Computed values

[transition-state theory on rev-vdW-DF2//r2SCAN+rVV10] bare (0001) face of ruthenium, reaction Mo(C6H6)2 → C12H11Mo* + H* (by C-H scission), 1.01 nm² slab cell, gas phase at 10 Pa (remark: this method missed its lab check on sticking probabilities; crowded by its periodic images; the adsorbed molecule has a nearly broken bond): Arrhenius activation energy of the reaction from the adsorbed state (250 °C) = 1.00 eV, log10 of the rate constant of the reaction from the adsorbed state in s⁻¹ (250 °C) = 4.4
[LAK on r2SCAN geometries] a-InGaZnO4 at a low density of 5.53 g/cm³, O atom (bonded to 1 In and 3 Zn; 3.32 Å from the defect) at interstitial H (charge +1; as a hydroxyl; nearest metals In at 2.6 Å, In at 2.6 Å, Zn at 2.8 Å, Ga at 3.0 Å and Ga at 3.0 Å) (remark: such values missed their lab check; a learned potential made the glass): quadrupole coupling C_Q of ¹⁷O = 2.87 MHz
[PBEsol with a finer k-mesh on r2SCAN+rVV10 geometries] TiN/o-Hf0.5Zr0.5O2/TiN stack in short circuit ((001)-oriented Pca2_1 film, Ti-terminated (111) electrodes), 8 cation planes thick, ordered alloy, rock-salt TiN strained to fit the film, abrupt single-domain model, polarization counted from cubic fluorite, with 1/6 O added for each outermost cation at its top interface (remark: not checked against measurements): energy difference between the polarities (polarized up minus down) = 0.00 J/m²
[r2SCAN+rVV10] NF3 adsorbed on silanol-terminated α-quartz SiO2(0001), 9.7 geminal Si–OH nm⁻², adsorbed as the whole molecule, 0.70 per square nanometre: deformation energy of the surface = 0.00 eV, deformation energy of the adsorbate = 0.00 eV, interaction energy of the deformed adsorbate and surface = -0.22 eV, nonlocal dispersion term of the adsorption energy = -0.14 eV, zero-point energy change on adsorption = 0.01 eV, highest harmonic wavenumber of the adsorbate = 1049 cm-1
[r2SCAN-D4//rev-vdW-DF2] sublimation Y2(C4H14NSi2)6(s) → Y2(C4H14NSi2)6(g) (C4H14NSi2 has SMILES C[SiH](C)[N-][SiH](C)C), molecular crystal, SG P-1, 2 f.u./primitive cell (remark: the same calculation in rev-vdW-DF2 missed its lab check on differences between like compounds): static sublimation energy (no vibrations) = 170.3 kJ/mol, sublimation enthalpy at 298 K = 168.2 kJ/mol, D4 dispersion part of the static sublimation energy = 136.6 kJ/mol
[DFT-r2SCAN] amorphous phase of In-Ga-Zn-O with 4:2:3 cation stoichiometry, O atom (bonded to 2 In and 2 Zn; 3.31 Å from the defect) at an O vacancy (charge +2; the missing O was bonded to 2 In, 1 Ga and 1 Zn; nearest metals Zn at 2.0 Å, In at 2.3 Å, In at 2.4 Å, Ga at 2.5 Å and Ga at 2.7 Å) (remark: such values missed their lab check; a learned potential made the glass): quadrupole coupling C_Q of ¹⁷O = 3.74 MHz, field-gradient asymmetry η = 0.43
[LAK on r2SCAN geometries] amorphous indium gallium oxide with an atomic In:Ga ratio of 3:1, O atom (bonded to 4 In; 3.93 Å from the defect) at interstitial H (charge -1; as a hydroxyl; nearest metals In at 2.6 Å, In at 2.7 Å, In at 2.8 Å, In at 2.9 Å and In at 3.1 Å) (remark: such values missed their lab check; a learned potential made the glass; it may ionize in a larger cell; metals trap two of the electrons, and in HSE06 such forms are almost never as stable as charge +1; the sign means little, as η is near 1): quadrupole coupling C_Q of ¹⁷O = 1.71 MHz
[r2SCAN + transition-state theory with a kT/h prefactor] V_O near the interface of HfO2/SiO2 on Si0.75Ge0.25(001) pseudomorphically strained to Si, 0.7 Å into the amorphous SiO2 from interface 1, the upper (001) face of Si0.75Ge0.25 against SiO2, total charge +1, reaction: among the atoms of Si-H-Si, a step that breaks Si-H and forms Si-Si and O-H (remark: one path at one site in one model; a more direct path may be much lower; the products have a lower arrangement; not checked against measurements): log10 of the zero-point-corrected reverse rate per second (at 125 °C) = -1.4, log10 of the zero-point-corrected reverse rate per second (at 400 °C) = 4.7
[PBEsol on rescaled r2SCAN geometries] TaSi2 (tantalum silicide) (No. 180): formation energy = -0.6 eV per atom [measured: formation enthalpy = -28.5 kcal/mol (hexagonal, 298 K)]
[rev-vdW-DF2] solid Co(cod)(C5H5), molecular crystal, SG P21/c, 4 f.u./primitive cell: density = 1.561 g/cm³, lattice constant along the unique axis = 7.270 Å, lowest optical phonon wavenumber at Γ = 39 cm-1
[RPBE on rescaled rev-vdW-DF2 geometries] O in place of one Ni atom 0.3 Å below the Ni/Si-terminated NiSi(111) surface, axes b < a < c, O relaxes off the site (remark: the same calculation in rev-vdW-DF2 missed its lab check on pure metals): substitution energy (O taken from gaseous H2O minus H2, Ni returned to ferromagnetic solid Ni) = 0.52 eV
[DFT-HSE06] SiO2 film on the Si(001) substrate in model 3, Si atom (bonded to 1 P at 2.30 Å and 3 Si at 2.36 to 2.41 Å; bonded to the added P; 2.1 Å into the Si from the interface) at a Si dangling bond (backed by three Si, a centre of the Pb family) with P in place of the Si (charge 0; 0.8 Å into the Si from the interface) in a stack (remark: one small model of the interface): intrinsic-atomic-orbital (IAO) charge of Si (ground state) = 0.02 e
[HSE06 ΔSCF on r2SCAN+rVV10 geometries] (0001) surface of β-Si3N4 with NH2 and NH coverages of 6.0 and 6.0 nm⁻², Si atom (in C4H12NSi; bonded to 2 H and N, and to N of the surface) of the adsorbed product of the step N-H* + SiH2(NEt2)2 → N-SiH2(NEt2)* + HNEt2, 0.67 nm⁻² coverage (remark: its lab check passed, but had no case like this; the product may have lower forms): core-level Si 2p3/2 binding energy (from the vacuum level of the adsorbate-free surface, calibrated to one measured line) = 105.05 eV, core-level Si 2p3/2 binding-energy shift (relative to the substrate's own line) = 0.38 eV
[LAK on r2SCAN geometries] amorphous indium zinc oxide with an atomic In:Zn ratio of 1:2, O atom (bonded to 5 Zn; 3.59 Å from the defect) at interstitial H (charge +1; as a hydroxyl; nearest metals Zn at 2.4 Å, Zn at 2.6 Å, Zn at 2.6 Å, Zn at 2.6 Å and Zn at 2.7 Å) (remark: such values missed their lab check; a learned potential made the glass; the structure isn't a minimum in HSE06): quadrupole coupling C_Q of ¹⁷O = 1.75 MHz
[RPBE-D3//r2SCAN+rVV10] EtOH adsorbed on hydroxylated α-Al2O3(0001), with 15.3 bridging OH per nm², adsorbed as the whole molecule, 0.73 per square nanometre (remark: not checked against measurements): adsorption energy (negative if bound) = -0.72 eV
[DFT-r2SCAN] amorphous In-Ga-Zn oxide (In:Ga:Zn = 2:1:1), O atom (bonded to 3 In; to 4 In without the defect; 2.96 Å from the defect) at interstitial H (charge -1; as H on metal; nearest metals In at 1.7 Å, In at 2.1 Å, Zn at 2.5 Å, In at 3.2 Å and In at 3.4 Å) (remark: such values missed their lab check; a learned potential made the glass; usually not the lowest form at this charge; includes a lasting rearrangement of the glass): quadrupole coupling C_Q of ¹⁷O = 5.96 MHz, field-gradient asymmetry η = 0.28